Calculated properties

formula, system, method, remark, ΔBE(Br 3d5/2) vs. Br bonded to H in HBr(g) [eV]
"Si(111), with one OH on each top Si atom", "Br atom (no bond to the surface; accepting 3 H bonds from O) of reacted HBr (split into Br (with no bond to the surface) and H (on O)), coverage 0.87 per nm²", PBEsol ΔSCF on r²SCAN+rVV10 geometries, not checked against measurements; an idealized termination; other products may be lower, -4.40